Relaxed structures from a DFT study of interstitial H near the interface of Si3N4 on the polar faces of GaN

They can include metastable forms and reference structures, such as a clean host or a free molecule. Learned potentials proposed many of the starting structures, and made any amorphous part.

A periodic cell (Ga75H22N146Si50, charge +1), relaxed in HSE06:
293
Lattice="11.4786 0 0 -0.4415 11.4701 0 -0.2932 -0.2245 23.9293" pbc="T T T"
Ga 6.702 0.144 0.31
N 10.193 1.201 0.427
N 0.044 6.614 0.545
N 9.194 4.38 0.69
N 4.307 11.049 0.683
N 7.026 1.877 0.823
N 3.853 2.681 0.829
N 0.778 3.551 0.832
N 6.151 4.919 0.779
N 2.2 8.831 0.839
N 10.58 9.614 0.81
N 7.565 10.293 0.826
N 1.73 0.404 0.853
N 3.079 5.75 0.878
N 5.293 8.043 0.901
N 8.324 7.326 0.951
Ga 8.773 2.458 1.246
Ga 0.449 1.66 1.349
Ga 5.705 3.09 1.409
Ga 10.967 4.856 1.421
Ga 4.774 6.222 1.43
Ga 1.805 7.004 1.371
Ga 10.16 7.818 1.369
Ga 0.883 10.158 1.408
Ga 9.296 10.963 1.366
Ga 3.425 0.869 1.455
Ga 2.603 4.061 1.472
Ga 7.858 5.527 1.479
Ga 3.957 9.32 1.481
Ga 7.011 8.593 1.574
H 6.575 0.268 2.537
N 0.383 1.725 3.329
N 8.822 2.492 3.26
N 10.993 4.818 3.34
N 10.13 7.832 3.324
N 9.256 10.927 3.318
N 3.513 0.925 3.401
N 5.689 3.229 3.362
N 2.599 3.979 3.41
N 7.896 5.531 3.392
N 4.841 6.298 3.392
N 1.717 7.072 3.354
N 3.944 9.353 3.401
N 0.848 10.107 3.373
N 6.588 0.181 3.545
N 7.03 8.605 3.466
Ga 1.71 0.438 3.991
Ga 10.124 1.232 4.005
Ga 7.059 2.017 4.004
Ga 3.93 2.714 4.036
Ga 0.829 3.493 4.002
Ga 9.241 4.256 3.99
Ga 6.123 5.009 4.028
Ga 3.047 5.787 3.99
Ga -0.025 6.585 4.026
Ga 8.377 7.315 4.028
Ga 2.153 8.841 4.026
Ga 10.571 9.626 3.996
Ga 5.253 8.067 4.067
Ga 7.524 10.385 4.051
Ga 4.346 11.129 4.086
N 9.237 4.261 5.937
N 10.553 9.636 5.947
N 1.712 0.447 5.961
N 10.115 1.214 5.962
N 7.034 1.981 5.955
N 3.926 2.729 5.981
N 0.83 3.498 5.954
N 6.134 5.017 5.965
N 3.042 5.792 5.95
N -0.045 6.571 5.968
N 8.363 7.332 5.964
N 5.25 8.084 5.995
N 2.156 8.862 5.971
N 7.483 10.398 5.983
N 4.367 11.145 6.014
Ga 6.585 0.197 6.62
Ga 3.467 0.955 6.635
Ga 0.404 1.721 6.632
Ga 8.791 2.485 6.608
Ga 5.692 3.234 6.611
Ga 2.598 4.011 6.606
Ga 11.002 4.777 6.599
Ga 7.904 5.539 6.572
Ga 4.803 6.286 6.607
Ga 1.733 7.073 6.601
Ga 10.124 7.865 6.612
Ga 7.025 8.608 6.597
Ga 3.916 9.355 6.628
Ga 0.835 10.14 6.628
Ga 9.245 10.902 6.631
N 11.008 4.783 8.547
N 7.896 5.557 8.506
N 1.732 7.08 8.54
N 7.012 8.619 8.533
N 6.565 0.187 8.573
N 3.463 0.959 8.584
N 0.406 1.72 8.601
N 8.777 2.49 8.552
N 5.682 3.229 8.555
N 2.593 4.011 8.561
N 4.804 6.281 8.55
N 10.124 7.896 8.558
N 3.909 9.348 8.561
N 0.834 10.141 8.596
N 9.233 10.903 8.584
Ga 9.221 4.295 9.139
Ga -0.039 6.593 9.147
Ga 8.35 7.345 9.132
Ga 10.105 1.222 9.208
Ga 7.009 1.973 9.201
Ga 3.911 2.744 9.226
Ga 0.849 3.508 9.247
Ga 6.143 5.011 9.166
Ga 3.028 5.793 9.204
Ga 5.249 8.073 9.151
Ga 2.148 8.85 9.229
Ga 7.46 10.389 9.201
Ga 4.334 11.133 9.187
Ga 1.723 0.435 9.29
Ga 10.563 9.671 9.293
N 8.353 7.373 11.044
N 10.075 1.24 11.145
N 9.208 4.337 11.06
N 6.151 4.98 11.114
N 3.014 5.8 11.148
N -0.052 6.63 11.066
N 5.255 8.041 11.085
N 4.29 11.086 11.12
N 7.003 1.958 11.166
N 3.906 2.754 11.178
N 0.838 3.526 11.24
N 2.154 8.827 11.184
N 7.439 10.39 11.168
N 1.729 0.424 11.269
N 10.564 9.737 11.323
Ga 6.486 0.153 11.724
Ga 8.784 2.561 11.705
Ga 10.969 4.864 11.66
Ga 7.88 5.619 11.721
Ga 4.806 6.246 11.709
Ga 10.098 7.893 11.74
Ga 7.006 8.582 11.712
Ga 5.676 3.215 11.781
Ga 1.681 7.047 11.822
Ga 3.939 9.275 11.751
Ga 3.502 0.959 11.865
Ga 0.365 1.71 11.853
Ga 2.611 4.051 11.923
Ga 9.137 10.997 11.87
Ga 0.937 10.101 12.008
H 0.224 1.524 13.398
H 3.771 1.121 13.453
N 6.105 0.006 13.556
N 8.946 2.951 13.556
N 10.796 5.197 13.594
N 8.084 5.772 13.637
N 5.017 6.093 13.605
N 9.991 7.814 13.638
N 6.98 8.275 13.602
N 1.394 7.13 13.745
N 4.056 8.672 13.746
N 2.943 4.282 13.802
N 9.021 0.003 13.946
N 5.572 3.131 13.877
H -0.017 4.535 14.017
N 1.567 9.815 13.96
H 6.54 3.385 14.103
Si 9.154 4.571 14.082
H 4.263 9.607 14.126
Si 8.396 7.411 14.154
Si 5.492 7.602 14.195
Si -0.224 6.833 14.269
Si 4.546 4.646 14.358
H 0.448 2.66 14.468
Si 2.379 8.337 14.478
H 9.318 10.979 14.495
Si 5.597 1.337 14.576
Si 6.957 11.184 14.627
Si 8.833 1.719 14.718
N 0.551 3.398 15.168
Si 0.892 10.6 15.248
N 7.251 1.378 15.291
Si 2.17 3.918 15.272
N 1.518 0.806 15.509
N 9.2 4.325 15.749
N 10.668 10.651 15.672
N 3.363 2.751 15.848
N 4.65 0.473 15.905
N 10.094 1.839 15.918
N 5.688 7.648 15.909
N 8.458 7.853 15.863
N 6.584 10.177 15.934
N -0.402 6.782 16.021
N 4.692 4.845 16.089
Si 10.609 3.462 16.176
N 2.802 8.04 16.171
Si -0.103 0.807 16.276
Si 3.016 1.188 16.275
H 9.037 5.113 16.359
N 1.936 5.26 16.408
Si 7.03 8.589 16.438
Si 9.794 7.578 16.899
Si 4.374 7.934 16.901
N 1.277 10.027 16.887
Si 5.258 10.87 16.906
Si 4.523 3.357 16.978
H 6.4 2.064 17.052
Si 3.434 5.41 17.198
Si 0.478 5.75 17.158
Si -0.374 10.196 17.289
N 4.236 9.582 17.525
N 11.055 4.215 17.621
Si 2.501 9.162 17.579
N 5.682 2.373 17.713
N 2.572 1.371 17.919
H 6.788 6.067 17.866
N 10.291 8.914 17.933
N -0.153 0.311 18.001
N 9.384 6.439 18.104
N 4.058 6.708 18.107
N 6.826 0.129 18.169
N 3.493 4.022 18.202
N 7.071 8.774 18.16
H 1.989 0.648 18.31
H 8.772 2.14 18.581
N 0.585 6.742 18.596
Si 7.915 6.002 18.81
Si 2.659 2.75 18.921
Si 7.348 10.371 18.863
Si 5.887 1.295 19.127
N 9.631 2.21 19.122
Si 10.049 3.895 19.054
N 8.342 4.435 19.347
N 2.091 8.845 19.308
Si 10.353 0.687 19.409
Si 10.552 6.517 19.387
N 8.953 10.677 19.489
Si 10.084 9.301 19.622
Si 6.488 8.134 19.718
Si 4.263 6.279 19.822
N 4.951 -0.058 19.93
Si 1.591 7.267 19.931
N 1.298 3.041 19.964
N 3.817 2.311 20.092
N 10.912 4.979 20.089
N 5.424 4.903 20.187
N 2.556 5.868 20.273
N 7.481 6.875 20.266
N 9.877 7.786 20.328
N 4.882 7.946 20.275
N 6.597 9.779 20.316
N 6.398 2.464 20.376
Si 7.106 4.044 20.443
N 2.12 0.323 20.476
Si 1.682 10.066 20.52
Si 1.113 4.665 20.611
N -0.05 9.897 20.566
Si 4.756 9.772 20.742
Si 3.745 0.759 20.752
Si 4.89 3.366 20.76
Si 1.117 1.609 21.036
N 10.981 0.944 21.127
H -0.402 10.709 21.088
N 0.682 7.366 21.547
Si 8.676 7.387 21.477
H 0.133 8.222 21.495
N 3.105 9.847 21.614
H 7.62 0.965 21.762
Si 7.237 10.127 21.895
N 8.338 0.323 22.12
N 7.363 4.284 22.181
N 0.766 4.831 22.322
N 8.165 8.779 22.319
N 4.016 0.919 22.438
N 4.519 3.602 22.42
N 9.529 6.041 22.378
N 5.511 10.276 22.428
Si 9.812 1.265 22.505
N 1.663 2.298 22.528
N 10.12 3.033 22.527
H 5.484 6.084 22.598
Si -0.172 6.236 22.648
Si 8.967 4.394 22.846
Si 3.884 10.782 22.88
Si 3.404 2.391 23.039
Si 0.378 3.353 23.042
Si 5.789 4.684 22.961
H 1.944 8.598 23.748
H 10.235 9.394 23.72
H 5.044 7.852 23.813
H 7.981 7.206 23.868
H 7.606 9.576 23.903

A periodic cell (Ga75H22N146Si50, net moment 1 μB), relaxed in HSE06:
293
Lattice="11.4786 0 0 -0.4415 11.4701 0 -0.2932 -0.2245 23.9293" pbc="T T T"
H 7.169 10.336 0.024
Ga 8.532 2.435 0.225
N 10.205 1.159 0.327
N 0.027 6.617 0.531
N 9.178 4.413 0.597
N 3.837 2.712 0.846
N 0.765 3.559 0.819
N 6.128 4.973 0.76
N 2.152 8.846 0.84
N 10.526 9.619 0.795
N 4.298 11.078 0.782
N 1.682 0.426 0.871
N 3.052 5.766 0.901
N 8.296 7.341 0.926
N 5.255 8.074 0.904
N 7.398 10.404 1.006
N 6.983 1.967 1.069
Ga 0.369 1.671 1.316
Ga 10.127 7.821 1.343
Ga 9.22 10.978 1.287
Ga 10.916 4.83 1.39
Ga 7.857 5.528 1.44
Ga 4.748 6.258 1.423
Ga 1.766 7.015 1.369
Ga 0.824 10.175 1.392
Ga 6.505 0.233 1.514
Ga 3.368 0.897 1.459
Ga 5.656 3.202 1.469
Ga 2.565 4.072 1.473
Ga 3.899 9.328 1.497
Ga 6.997 8.606 1.554
H 8.598 2.448 2.546
N 0.309 1.732 3.321
N 10.926 4.812 3.325
N 10.084 7.832 3.311
N 9.191 10.933 3.289
N 3.451 0.94 3.416
N 5.605 3.262 3.42
N 2.533 3.99 3.417
N 7.854 5.534 3.373
N 4.798 6.308 3.395
N 1.666 7.075 3.356
N 3.881 9.349 3.418
N 0.789 10.112 3.368
N 6.491 0.17 3.454
N 6.983 8.605 3.462
N 8.722 2.486 3.554
Ga 1.65 0.446 3.975
Ga 10.089 1.191 4.043
Ga 0.764 3.495 3.995
Ga 9.188 4.301 4.04
Ga 6.082 5.029 4.042
Ga 3.002 5.795 3.983
Ga -0.077 6.583 4.01
Ga 8.328 7.325 4.013
Ga 2.092 8.847 4.025
Ga 10.504 9.633 3.97
Ga 7.436 10.413 4.025
Ga 6.904 1.966 4.055
Ga 3.852 2.728 4.054
Ga 5.209 8.076 4.062
Ga 4.298 11.133 4.082
N 10.502 9.636 5.935
N 1.66 0.45 5.958
N 10.073 1.206 5.992
N 6.958 1.97 6
N 3.869 2.733 6
N 0.779 3.499 5.956
N 9.191 4.274 5.975
N 6.095 5.024 5.982
N 3 5.794 5.951
N -0.09 6.568 5.961
N 8.319 7.333 5.958
N 5.205 8.087 5.997
N 2.105 8.864 5.974
N 7.432 10.404 5.976
N 4.311 11.145 6.021
Ga 6.527 0.184 6.631
Ga 3.415 0.953 6.635
Ga 0.361 1.722 6.639
Ga 8.734 2.481 6.606
Ga 5.634 3.242 6.626
Ga 2.546 4.017 6.608
Ga 10.961 4.78 6.609
Ga 7.858 5.551 6.589
Ga 4.76 6.293 6.607
Ga 1.688 7.074 6.593
Ga 10.081 7.865 6.6
Ga 6.983 8.613 6.585
Ga 3.867 9.355 6.623
Ga 0.783 10.142 6.618
Ga 9.194 10.893 6.632
N 7.86 5.559 8.52
N 1.698 7.079 8.535
N 6.98 8.618 8.528
N 6.527 0.18 8.585
N 3.425 0.956 8.589
N 0.372 1.721 8.608
N 8.739 2.489 8.555
N 5.643 3.233 8.569
N 2.556 4.012 8.565
N 10.976 4.782 8.557
N 4.769 6.281 8.553
N 10.091 7.895 8.551
N 3.874 9.346 8.56
N 0.797 10.14 8.591
N 9.196 10.898 8.587
Ga 9.188 4.293 9.139
Ga -0.071 6.594 9.143
Ga 8.319 7.348 9.13
Ga 5.217 8.073 9.148
Ga 10.069 1.219 9.204
Ga 6.972 1.97 9.199
Ga 3.873 2.742 9.229
Ga 6.108 5.013 9.173
Ga 2.995 5.793 9.203
Ga 2.114 8.849 9.222
Ga 7.426 10.386 9.204
Ga 4.297 11.13 9.191
Ga 1.687 0.432 9.291
Ga 0.817 3.507 9.253
Ga 10.53 9.669 9.29
N 8.334 7.37 11.042
N 10.051 1.237 11.142
N 9.188 4.335 11.06
N 6.13 4.977 11.119
N 2.995 5.796 11.148
N -0.07 6.628 11.061
N 5.237 8.039 11.082
N 4.266 11.083 11.125
N 6.981 1.955 11.164
N 3.882 2.748 11.18
N 0.819 3.523 11.246
N 2.134 8.825 11.176
N 7.418 10.387 11.17
N 1.703 0.419 11.267
N 10.543 9.735 11.32
Ga 6.464 0.151 11.723
Ga 8.762 2.559 11.702
Ga 10.95 4.862 11.656
Ga 7.861 5.616 11.723
Ga 4.786 6.245 11.711
Ga 10.082 7.889 11.734
Ga 6.989 8.579 11.709
Ga 5.653 3.209 11.779
Ga 1.665 7.046 11.816
Ga 3.919 9.271 11.751
Ga 3.475 0.953 11.873
Ga 0.34 1.706 11.853
Ga 2.597 4.048 11.928
Ga 9.118 10.995 11.871
Ga 0.92 10.095 12.007
H 0.198 1.517 13.397
H 3.724 1.104 13.452
N 6.11 0.015 13.558
N 8.942 2.949 13.551
N 10.796 5.193 13.587
N 8.083 5.767 13.636
N 5.016 6.09 13.603
N 9.993 7.807 13.628
N 6.982 8.269 13.595
N 1.398 7.126 13.737
N 4.058 8.668 13.74
N 2.955 4.274 13.801
N 9.029 -0.003 13.938
N 5.58 3.123 13.874
N 1.574 9.808 13.947
H -0.014 4.532 14.008
H 6.551 3.378 14.084
Si 9.155 4.568 14.081
Si 8.399 7.407 14.149
H 4.264 9.601 14.123
Si 5.495 7.598 14.192
Si -0.22 6.83 14.26
Si 4.558 4.639 14.359
H 0.465 2.661 14.458
Si 2.384 8.331 14.478
H 9.329 10.974 14.486
Si 5.62 1.339 14.594
Si 6.966 11.181 14.623
Si 8.848 1.715 14.713
N 0.567 3.4 15.155
Si 0.916 10.603 15.238
N 7.272 1.374 15.292
Si 2.188 3.91 15.273
N 1.545 0.809 15.493
N 9.214 4.322 15.747
N 10.693 10.655 15.651
N 3.383 2.745 15.848
N 4.672 0.471 15.907
N 10.117 1.84 15.897
N 5.697 7.646 15.9
N 8.472 7.85 15.852
N 6.597 10.173 15.924
N -0.382 6.782 16.005
N 4.716 4.832 16.087
Si 10.628 3.463 16.169
N 2.811 8.04 16.166
Si -0.077 0.811 16.259
Si 3.037 1.182 16.277
H 9.059 5.112 16.358
N 1.962 5.255 16.401
Si 7.042 8.584 16.43
Si 9.817 7.582 16.885
Si 4.383 7.93 16.895
N 1.303 10.034 16.876
Si 5.282 10.867 16.916
Si 4.55 3.344 16.981
H 6.431 2.054 17.071
Si 0.505 5.755 17.148
Si 3.458 5.394 17.2
Si -0.35 10.204 17.272
N 4.253 9.579 17.513
N 11.084 4.22 17.606
Si 2.52 9.17 17.586
N 5.704 2.361 17.721
H 6.83 6.051 17.83
N 2.601 1.36 17.92
N 10.322 8.916 17.908
N -0.122 0.321 17.974
N 9.42 6.435 18.081
N 4.077 6.699 18.093
N 7.087 8.765 18.141
N 6.843 0.119 18.172
N 3.52 4.008 18.202
H 2.044 0.626 18.328
H 8.774 2.158 18.592
N 0.621 6.758 18.575
Si 7.95 6 18.785
Si 2.705 2.73 18.936
Si 7.373 10.36 18.867
Si 10.08 3.899 19.043
N 9.659 2.216 19.085
Si 5.899 1.28 19.151
N 8.374 4.435 19.329
N 2.124 8.86 19.319
Si 10.381 0.694 19.382
Si 10.588 6.524 19.367
N 8.991 10.679 19.44
Si 10.119 9.311 19.603
Si 6.509 8.119 19.702
Si 4.287 6.275 19.811
Si 1.621 7.281 19.922
N 4.997 -0.079 19.96
N 1.348 3.051 19.966
N 3.871 2.272 20.093
N 10.958 4.987 20.066
N 5.438 4.895 20.17
N 7.514 6.862 20.234
N 2.581 5.875 20.256
N 9.907 7.794 20.293
N 4.904 7.916 20.262
N 6.647 9.739 20.305
N 6.435 2.473 20.374
Si 7.122 4.06 20.419
N 2.157 0.332 20.502
Si 1.157 4.678 20.603
N -0.019 9.911 20.553
Si 1.724 10.075 20.56
Si 3.792 0.721 20.805
Si 4.923 3.353 20.76
Si 4.788 9.726 20.795
Si 1.146 1.619 21.036
N 11.005 0.961 21.076
H -0.379 10.728 21.061
Si 8.712 7.383 21.449
N 0.712 7.387 21.528
H 0.155 8.238 21.47
N 3.143 9.889 21.659
H 7.606 0.847 21.798
Si 7.265 10.055 21.908
N 8.386 0.225 22.023
N 7.382 4.354 22.145
N 0.838 4.868 22.317
N 9.585 6.058 22.32
N 8.202 8.719 22.332
Si 9.788 1.292 22.422
N 10.227 3.091 22.449
N 4.543 3.62 22.415
N 5.531 10.116 22.399
N 4.1 0.933 22.481
N 1.709 2.311 22.525
H 5.473 6.126 22.569
Si -0.134 6.253 22.631
Si 9.021 4.44 22.77
Si 5.793 4.732 22.932
Si 3.444 2.398 23.05
Si 0.427 3.382 23.019
Si 4.061 10.813 22.956
H 1.913 8.624 23.75
H 10.169 9.385 23.705
H 7.956 7.277 23.845
H 4.997 7.902 23.816

A periodic cell (Ga75H22N146Si50, net moment 1 μB), relaxed in HSE06:
293
Lattice="11.4786 0 0 -0.4415 11.4701 0 -0.2932 -0.2245 23.9293" pbc="T T T"
H 7.217 10.308 0.02
N 10.254 1.109 0.217
N 0.021 6.616 0.537
N 9.177 4.444 0.59
N 6.967 1.97 0.783
Ga 8.788 2.428 0.803
N 3.83 2.713 0.837
N 0.74 3.551 0.815
N 6.125 4.978 0.761
N 2.158 8.849 0.842
N 10.535 9.617 0.808
N 4.303 11.087 0.776
N 1.683 0.426 0.887
N 3.045 5.767 0.893
N 8.296 7.35 0.934
N 5.257 8.074 0.904
N 7.411 10.406 1.005
Ga 0.364 1.664 1.327
Ga 9.231 10.975 1.297
Ga 5.69 3.177 1.42
Ga 10.916 4.84 1.404
Ga 7.847 5.54 1.45
Ga 4.743 6.255 1.421
Ga 1.766 7.019 1.368
Ga 10.128 7.824 1.355
Ga 0.833 10.174 1.404
Ga 6.535 0.281 1.456
Ga 3.372 0.899 1.46
Ga 2.559 4.071 1.463
Ga 3.908 9.337 1.494
Ga 6.994 8.614 1.56
H 8.819 2.436 2.713
N 0.314 1.727 3.336
N 10.93 4.816 3.339
N 10.09 7.833 3.321
N 9.206 10.939 3.303
N 6.511 0.197 3.415
N 3.461 0.942 3.415
N 5.628 3.25 3.386
N 2.536 3.99 3.409
N 7.863 5.538 3.382
N 4.803 6.305 3.394
N 1.673 7.078 3.357
N 3.893 9.354 3.415
N 0.799 10.112 3.378
N 6.988 8.614 3.467
N 8.729 2.495 3.744
Ga 1.664 0.445 3.982
Ga 3.867 2.731 4.038
Ga 0.769 3.493 4.002
Ga 6.089 5.02 4.034
Ga 3.006 5.794 3.981
Ga -0.067 6.587 4.02
Ga 8.332 7.333 4.021
Ga 2.106 8.85 4.028
Ga 10.513 9.633 3.982
Ga 7.441 10.429 4.018
Ga 10.112 1.181 4.101
Ga 6.905 1.969 4.09
Ga 9.199 4.326 4.093
Ga 5.215 8.076 4.062
Ga 4.321 11.142 4.065
N 10.511 9.635 5.946
N 1.674 0.451 5.965
N 10.095 1.196 6.043
N 6.954 1.97 6.032
N 3.879 2.737 5.99
N 0.785 3.5 5.965
N 9.203 4.295 6.022
N 6.101 5.023 5.978
N 3.006 5.795 5.95
N -0.08 6.571 5.969
N 8.324 7.338 5.965
N 5.212 8.088 5.997
N 2.115 8.865 5.976
N 7.438 10.411 5.974
N 4.326 11.146 6.01
Ga 6.533 0.183 6.645
Ga 3.43 0.955 6.631
Ga 8.743 2.484 6.613
Ga 5.636 3.246 6.638
Ga 2.554 4.017 6.608
Ga 10.976 4.786 6.63
Ga 7.858 5.561 6.606
Ga 4.766 6.293 6.605
Ga 1.698 7.077 6.597
Ga 10.089 7.865 6.609
Ga 6.988 8.62 6.586
Ga 3.877 9.36 6.62
Ga 0.793 10.144 6.624
Ga 0.38 1.722 6.661
Ga 9.201 10.885 6.65
N 7.86 5.565 8.534
N 1.705 7.08 8.54
N 6.984 8.62 8.53
N 6.532 0.179 8.597
N 3.435 0.958 8.588
N 0.384 1.722 8.625
N 8.745 2.49 8.566
N 5.646 3.237 8.579
N 2.563 4.012 8.567
N 10.986 4.784 8.574
N 4.774 6.283 8.553
N 10.097 7.895 8.559
N 3.88 9.349 8.559
N 0.804 10.141 8.598
N 9.2 10.893 8.602
Ga 9.192 4.296 9.143
Ga 8.323 7.352 9.137
Ga 5.222 8.075 9.148
Ga 10.075 1.219 9.209
Ga 6.977 1.972 9.203
Ga 3.878 2.742 9.234
Ga 6.11 5.016 9.181
Ga 3.001 5.794 9.205
Ga -0.063 6.597 9.152
Ga 2.122 8.85 9.224
Ga 7.43 10.385 9.214
Ga 4.302 11.13 9.196
Ga 1.698 0.432 9.297
Ga 0.826 3.508 9.264
Ga 10.538 9.668 9.298
N 8.338 7.373 11.049
N 10.055 1.237 11.147
N 9.191 4.337 11.065
N 6.132 4.978 11.126
N -0.066 6.63 11.069
N 5.24 8.039 11.084
N 4.268 11.083 11.129
N 6.983 1.956 11.169
N 3.884 2.748 11.186
N 2.998 5.796 11.15
N 2.139 8.823 11.179
N 7.421 10.387 11.177
N 1.71 0.419 11.275
N 0.823 3.523 11.255
N 10.549 9.735 11.327
Ga 6.468 0.151 11.725
Ga 8.765 2.559 11.702
Ga 10.953 4.862 11.66
Ga 7.864 5.617 11.726
Ga 4.789 6.246 11.714
Ga 10.085 7.891 11.741
Ga 6.991 8.579 11.715
Ga 5.657 3.21 11.783
Ga 1.669 7.045 11.82
Ga 3.923 9.271 11.754
Ga 3.481 0.954 11.878
Ga 0.344 1.705 11.857
Ga 2.599 4.048 11.932
Ga 9.122 10.995 11.874
Ga 0.925 10.094 12.009
H 0.199 1.515 13.4
H 3.739 1.109 13.458
N 6.108 0.01 13.559
N 8.941 2.949 13.551
N 10.795 5.192 13.592
N 8.083 5.767 13.639
N 5.016 6.09 13.606
N 9.994 7.807 13.635
N 6.983 8.268 13.601
N 1.398 7.122 13.742
N 4.061 8.664 13.743
N 2.954 4.276 13.803
N 9.027 -0.005 13.939
N 5.58 3.124 13.877
N 1.584 9.804 13.946
H -0.015 4.53 14.011
H 6.551 3.378 14.088
Si 9.154 4.566 14.083
H 4.265 9.598 14.127
Si 8.399 7.406 14.153
Si 5.497 7.596 14.197
Si -0.22 6.827 14.264
Si 4.557 4.639 14.361
H 0.464 2.661 14.455
Si 2.387 8.325 14.48
H 9.328 10.973 14.485
Si 5.616 1.337 14.59
Si 6.964 11.179 14.624
Si 8.845 1.713 14.71
N 0.566 3.396 15.158
Si 0.923 10.597 15.233
N 7.269 1.372 15.291
Si 2.186 3.911 15.274
N 1.549 0.804 15.483
N 10.698 10.648 15.639
N 9.209 4.316 15.748
N 3.382 2.746 15.847
N 4.669 0.469 15.905
N 10.118 1.835 15.89
N 5.696 7.642 15.905
N 8.47 7.85 15.856
N 6.593 10.17 15.924
N -0.386 6.778 16.01
N 4.713 4.836 16.088
Si -0.074 0.806 16.241
Si 10.624 3.457 16.167
N 2.811 8.034 16.169
Si 3.037 1.182 16.271
H 9.055 5.106 16.359
N 1.957 5.253 16.404
Si 7.04 8.583 16.432
Si 9.812 7.579 16.888
Si 4.383 7.928 16.899
N 1.304 10.031 16.875
Si 5.278 10.865 16.914
Si 4.547 3.346 16.98
H 6.425 2.052 17.062
Si 3.453 5.397 17.2
Si 0.499 5.75 17.151
Si -0.351 10.199 17.261
N 4.25 9.578 17.515
N 11.076 4.218 17.604
Si 2.517 9.163 17.588
N 5.702 2.362 17.715
H 6.814 6.064 17.848
N 2.598 1.362 17.913
N 10.321 8.915 17.906
N -0.122 0.319 17.954
N 9.408 6.435 18.086
N 4.07 6.7 18.099
N 7.085 8.767 18.143
N 6.844 0.122 18.163
N 3.517 4.009 18.2
H 2.056 0.621 18.328
H 8.749 2.156 18.586
N 0.611 6.748 18.582
Si 7.937 6.007 18.798
Si 2.696 2.733 18.926
Si 7.373 10.363 18.859
Si 10.061 3.899 19.032
Si 5.9 1.279 19.143
N 9.644 2.215 19.062
Si 10.375 0.695 19.345
N 8.357 4.437 19.331
N 2.12 8.847 19.32
Si 10.576 6.519 19.371
N 8.992 10.68 19.433
Si 10.122 9.311 19.601
Si 6.505 8.131 19.708
Si 4.28 6.278 19.817
N 4.992 -0.071 19.95
Si 1.61 7.27 19.929
N 1.332 3.048 19.951
N 3.845 2.28 20.098
N 10.935 4.978 20.064
N 5.429 4.898 20.17
N 7.507 6.875 20.248
N 2.57 5.867 20.268
N 9.905 7.795 20.293
N 4.901 7.925 20.264
N 6.645 9.758 20.301
N 6.414 2.472 20.368
Si 7.105 4.055 20.417
N 2.158 0.323 20.481
Si 1.134 4.666 20.602
N -0.015 9.899 20.556
Si 1.728 10.067 20.557
Si 3.786 0.724 20.794
Si 4.904 3.358 20.759
Si 4.787 9.738 20.793
N 11.018 0.953 21.026
Si 1.152 1.612 21.01
H -0.371 10.723 21.052
N 0.7 7.367 21.539
Si 8.705 7.412 21.453
H 0.149 8.224 21.485
N 3.146 9.891 21.657
H 7.574 0.945 21.852
Si 7.263 10.116 21.895
N 8.364 0.313 22
N 7.358 4.317 22.148
N 0.769 4.827 22.312
N 9.555 6.06 22.323
N 8.22 8.782 22.31
Si 9.845 1.221 22.367
N 4.514 3.628 22.41
N 5.535 10.149 22.389
N 4.073 0.936 22.47
N 1.668 2.294 22.517
N 10.11 3.027 22.468
H 5.476 6.116 22.566
Si -0.163 6.24 22.637
Si 8.976 4.436 22.768
Si 5.782 4.719 22.936
Si 3.421 2.399 23.044
Si 0.365 3.341 23.018
Si 4.058 10.828 22.953
H 10.175 9.389 23.718
H 5.002 7.899 23.816
H 1.916 8.63 23.752
H 7.958 7.268 23.853
